{"compound": "YTi₂Al₄(100) slab", "space_group": "I4/mmm", "system": "thickness t = 6.8 Å", "method": "HISS", "calculated band gap E_g [eV]": 0.00}
{"compound": "Au5Ag6Zn", "space_group": "Immm", "system": "(001) surface, 12.0 Å film", "method": "r²SCAN+D4", "calculated band gap E_g [eV]": 0.00}
{"compound": "Sc3TiIr4", "space_group": "P4/mmm", "system": "(110) surface, 10.9 Å film", "method": "BLYP", "calculated band gap E_g [eV]": 0.00}
{"compound": "YCo₂Ga₂(100) slab", "space_group": "I4/mmm", "system": "thickness t = 8.0 Å", "method": "HSE06", "calculated band gap E_g [eV]": 0.00}